{"formula": "Ta3Mo3Co7", "sg": "R3m, no. 160", "xc": "r2SCAN", "V/N [Å3/atom]": 13}
{"formula": "LaAgOS", "sg": "P3m1, no. 156", "xc": "PET-OMat-S (machine-learned potential)", "remark": "without LO-TO splitting", "highest Γ-point phonon frequency [1/cm]": 268}
{"formula": "NbVO5", "sg": "Pnma, no. 62", "case": "ε_biax = +2.4% in the (001) plane", "xc": "MACE-MPA-0+D3(BJ) (machine-learned potential)", "strain energy Es [meV/atom]": 8.713, "average of the two in-plane principal stresses (tension taken as positive) [GPa]": 3.344}
{"formula": "K3Mo2O7I", "sg": "P63/mmc, no. 194", "xc": "HSE03", "calculated minimum direct band gap [eV]": 3.633}